First-principles data

Ir(111) under 1.5% of biaxial compression / r2SCAN+rVV10 / d-band centre of top-layer Ir relative to the Fermi level -2.44 eV
Ru(0001) with Ir in a quarter of its top layer / r2SCAN+rVV10 (remark: the program warned about an electronic state; the added element's arrangement is assumed) / d-band centre of top-layer Ir relative to the Fermi level -2.27 eV / d-band centre of top-layer Ru relative to the Fermi level -1.58 eV